Calculated properties

Calculations on the aqueous oxidation of the Ge-Ge bond of GeH2(GeH3)-GeH3 (a cluster model of germanium) by H2O2 (4 further explicit waters, etchant at 1 mol/L, one-step oxidation) with B3LYP-D4/C-PCM (remark: this method missed its lab check; ωB97M-V's barriers for Ge and SiGe are far above those from measured etch rates) yield a Gibbs energy rise at 25 °C (between the two points that set ωB97M-V's barrier) of 154.7 kJ/mol.
Calculations on the cleavage of the Ge–Si bond by aqueous HF2⁻ in the GeH2F-SiH3 cluster model of SiGe (extra explicit waters: 3, etchant: 1 M, mechanism: associative) with B3LYP-D4/C-PCM (remark: this method missed its lab check; rough, as its top isn't a saddle; ωB97M-V's barriers for Ge and SiGe are far above those from measured etch rates) yield a Gibbs energy rise at 25 °C (between the two points that set ωB97M-V's barrier) of 174.2 kJ/mol.
Calculations on the Si-N cleavage reaction in silicon nitride wet etching by aqueous H2F3⁻ (model cluster Si(NHSiH3)(NH2)2-NH2) (extra explicit waters: 3, etchant: 1 M, mechanism: associative) with B3LYP-D4/C-PCM (remark: this method missed its lab check; ωB97M-V's Si-N barriers are far below those from measured etch rates) yield a Gibbs energy rise at 25 °C (between the two points that set ωB97M-V's barrier) of 19.7 kJ/mol.
With B3LYP-D4/C-PCM, we obtain for the aqueous oxidation of the Ge-Si bond of Ge(OH)3-SiH3 (a cluster model of SiGe) by H2O2 with NH3 (3 further explicit waters, etchant at 1 mol/L, its parts already together, multistep oxidation) (remark: this method missed its lab check; ωB97M-V's barriers for Ge and SiGe are far above those from measured etch rates) a Gibbs energy rise at 25 °C (between the two points that set ωB97M-V's barrier) of 50.6 kJ/mol.